Formula & System & Functional & Total Hirshfeld charge on the first reactant's atoms [e] \\
\hline
pre-reaction complex of the gas-phase oxidative addition Ni(PF3)3 + CH3CH2I → Ni(C2H5)I(PF3)3 & singlet & ωB97X-V & -0.24 \\